Calculated properties

| compound | system | method | strain-induced change in total energy [meV per atom] | uniaxial stress (+ tensile, − compressive) [GPa] |
|---|---|---|---|---|
| hieratite (K<sub>2</sub>SiF<sub>6</sub>) | under uniaxial strain of +1.6% in the [001] direction, other dimensions fixed | PET-OMat-S (machine-learned potential) | 0.376 | 0.478 |